formula & space group & system & theory & result & experiment \\
\hline
ZnSnCTe & I212121 & +1% biaxial strain in the (001) plane & DFT-PBE & lattice parameter a 5.429 Å; cell length b 5.548 Å; unit cell dimension c 12.03 Å; density ρ 5.933 g/cm³; average nearest-neighbor distance 2.314 Å; shortest bond length from Sn to its first coordination sphere 2.239 Å & - \\
PtMoTe$_4$ & P2/m & - & r²SCAN+rVV10 & lattice parameter a 5.864 Å; cell length b 3.769 Å; unit cell dimension c 7.075 Å; density ρ 8.515 g/cm³; average nearest-neighbor distance 2.706 Å; angle between the a and c axes of the conventional cell 92.01 deg & - \\
CoAgCu$_2$Al$_6$ & P3m1 & uniaxial [0001] strain of +1.6% & DFT-PBEsol & lattice parameter a 4.126 Å; unit cell dimension c 10.18 Å; density ρ 5.043 g/cm³; average nearest-neighbor distance 2.442 Å; shortest bond length from Cu to its first coordination sphere 2.437 Å; distance from Cu to its farthest first-shell neighbor 2.887 Å & - \\
PtNi$_3$Si$_4$ & Pm & - & DFT-PBE & lattice parameter a 5.285 Å; cell length b 3.436 Å; unit cell dimension c 5.761 Å; density ρ 7.676 g/cm³; average nearest-neighbor distance 2.324 Å; angle between the a and c axes of the conventional cell 90.22 deg & - \\
FeNiO$_2$ & C2/m & - & DFT-PBEsol & lattice parameter a 5.349 Å; cell length b 2.842 Å; unit cell dimension c 4.990 Å; density ρ 6.703 g/cm³; average nearest-neighbor distance 2.063 Å; angle between the a and c axes of the conventional cell 106.8 deg & - \\
HfTiS6 & - & sheet & DFT-PBEsol & lattice parameter a 3.469 Å; cell length b 4.979 Å; average nearest-neighbor distance 2.287 Å; thickness t measured between outermost atomic centres 5.730 Å & - \\
Dy4RhNi6Sn6 & Im-3m & - & DFT-PBE & lattice parameter a 8.631 Å & - \\
TiSi & Cmmm & - & DFT-PBEsol & lattice parameter a 3.621 Å; cell length b 4.112 Å; unit cell dimension c 3.791 Å; density ρ 4.469 g/cm³; average nearest-neighbor distance 2.621 Å; shortest bond length from Ti to its first coordination sphere 2.621 Å & TiSi (FeB type, Pnma): density = 4.34 g/cm³ \\